We ran PET-MAD-S 1.6 (machine-learned potential) on CsRbMgCdP2 (space group Pmm2, #25) and found that its energy of mixing ΔE_mix (reference states: CsRbMg2P2 and CsRbCd2P2, both in space group P4mm) is -9.678 meV atom⁻¹.